Calculated properties

MS1 predicts that C2Si2Ti3V (space group P3m1, #156) (lattice fixed to that of Ti3VC2Ge2) has an electronic DOS in a window of about ±0.2 eV centered on the Fermi energy of 0.563 states/eV per atom.
MS-PBEl predicts that Heusler MgNi2In (space group Fm-3m) has an electronic DOS in a window of about ±0.2 eV centered on the Fermi energy of 0.630 states/eV per atom and a ⟨vF⟩ of 5.364 10⁵ m/s.
optB88-vdW gives BaAgGaSn2 (space group I-4m2) an electronic DOS in a window of about ±0.2 eV centered on the Fermi energy of 0.309 states/eV per atom.
HSE06 predicts that OSn2V6 (space group Fm-3m, #225) has an electronic DOS in a window of about ±0.2 eV centered on the Fermi energy of 0.965 states/eV per atom.
PBEsol gives NRuW (space group C2/m, #12) an electronic DOS in a window of about ±0.2 eV centered on the Fermi energy of 0.570 states/eV per atom, a Hill-averaged shear modulus GH of 142.5 GPa, an E_Hill of 377.9 GPa, a directionally averaged bare plasma frequency of 4.167 eV, a ρ0λ averaged over transport directions of 10.93 10⁻¹⁶ Ω m² and a Poisson's ratio (Hill) of 0.326.
optB88-vdW gives Pt3Si2Sr (space group P6/mmm, #191) (remark: doubtful) an electronic DOS in a window of about ±0.2 eV centered on the Fermi energy of 0.552 states/eV per atom.
HSE06 predicts that Al3NbPt2 (space group P4/mmm, #123) has an electronic DOS in a window of about ±0.2 eV centered on the Fermi energy of 0.307 states/eV per atom.
r2SCAN predicts that Pt2V (space group Cmcm, #63) has an electronic DOS in a window of about ±0.2 eV centered on the Fermi energy of 0.896 states/eV per atom, a directionally averaged bare plasma frequency of 3.664 eV and a ρ0λ averaged over transport directions of 12.80 10⁻¹⁶ Ω m².
PBEsol gives Pd8Te (space group I4/mmm, #139) (+1% uniaxial strain parallel to [001]) an electronic DOS in a window of about ±0.2 eV centered on the Fermi energy of 1.034 states/eV per atom, a strain energy per atom of 0.332 meV atom⁻¹ and a uniaxial stress σ (positive in tension) of 0.748 GPa.
TM predicts that FeRuY2Zn (space group Imm2, #44) has an electronic DOS in a window of about ±0.2 eV centered on the Fermi energy of 0.710 states/eV per atom, a spin polarization P close to the Fermi level of -7.35 % and a largest on-site spin moment of 2.165 μB.
PBEsol predicts that Cr4Nb2W3 (space group P-3m1, #164) (remark: doubtful) has an electronic DOS in a window of about ±0.2 eV centered on the Fermi energy of 0.461 states/eV per atom.
PBEsol+D3(BJ) gives Au4Mg3Zn (space group P4/mmm, #123) an electronic DOS in a window of about ±0.2 eV centered on the Fermi energy of 0.276 states/eV per atom.